formula & symmetry & system & functional & result \\
\hline
SrCa & Pmma & - & PBEsol & density 2.292 g/cm³; mean distance to the nearest neighbour 3.969 Å; mean distance from Sr to its 12 nearest neighbours 4.034 Å; mean distance from Ca to its 12 nearest neighbours 4.025 Å \\
thallium metavanadate & #57 & (010) facet, d$_{slab}$ = 21.9 Å & r²SCAN & ionization potential 7.2 eV \\
hafnium silicate & #216 & (110) facet, d$_{slab}$ = 8.7 Å & PBE & theoretical smallest direct gap 0.783 eV \\
cesium lead bromide & #140 & - & LDA & lattice constant a 7.931 Å; lattice constant c 11.76 Å \\